DFT results

manganese substituted for scandium at the coincidence-site-lattice (CSL) interface of Al3Sc(111) and Ru(0001) (one solute atom per 0.87 nm², matched at 3:13 surface cells, rotated by 16.1°, Ru strained by 2.7% and 2.7%) was studied in GGA-PBEsol (remark: not checked against measurements; an idealized interface, with no sites tried inside the Ru), where its segregation energy from a substitutional site in bulk Al3Sc (negative if bound) (most stable site) equals -0.76 eV.

W substituting for Al at the coincidence interface of Al3Sc(111) with Ta-terminated WC-type TaN(0001) (one solute atom per 0.87 nm², matched at 1:4 surface cells, rotated by 0°, TaN strained by -1.6% and -1.6%) was studied in GGA-PBEsol (remark: not checked against measurements; an idealized interface, with no sites tried inside the TaN), where its segregation energy from a substitutional site in bulk Al3Sc (negative if bound) (most stable site) equals -0.03 eV.